{"formula": "La2PTe", "sg": "R-3m", "case": "I substituting for Te, 1 in 7", "xc": "r2SCAN meta-GGA", "unit-cell parameter a [Å]": 4.367, "cell parameter along the c axis [Å]": 22.48, "mean distance between the dopant and its 6 nearest neighbours [Å]": 3.376, "relative change in volume per atom [%]": 0.172}
{"formula": "Ta2W", "sg": "Cmcm", "case": "(001) surface, 9.2 Å film", "xc": "r2SCAN+SOC", "remark": "doubtful: it includes the strain energy of another functional's geometry", "E_surf [J/m2]": 2.86}